Calculations on cubic gold (Au) (space group #225) ([100] tensile deformation with full transverse and shear relaxation) with r²SCAN (remark: past the first instability in r2SCAN) yield a smallest gold–gold separation at maximum stress between atoms that were neighbours at zero strain of 2.7 Å and a length of the longest original Au–Au bond at the stress maximum of 3.33 Å.